Calculated properties

compound	space group	functional	result
AgGeSbSe3	P21/c	r2SCAN with the gap of HSE06, with independent particles	highest principal refractive index n_max (1550 nm) 3.12
V2Au3N	P-3m1	PBEsol	density 14.33 g/cc; energy relative to the most stable decomposition products 6 meV per atom; total DOS at the Fermi energy 0.53 per eV per atom